First-principles data

compound; space group; system; functional; remark; result
MgCaSbI; R3̄m; -; HSE06+D3; -; calculated band gap 2.1 eV
chalcopyrite magnesium germanium phosphide; -; +1.6% uniaxial strain along [001]; PBEsol; -; "lowest zone-center optical phonon frequency (negative if imaginary) 98.84 cm-1; orientationally averaged electronic relative permittivity εr,∞ 9.777; long-wavelength refractive index n∞ averaged over polarisation directions 3.127"
rhodium zinc silicide Rh₂ZnSi₂; P4/mbm; -; HISS; doubtful: it relaxed to a cell whose proportions differ from the given one's by over 8%; calculated band gap 0.0 eV
Pb₂SeS₃; Pm; -; r2SCAN; -; cell volume per atom 28 Å³ per atom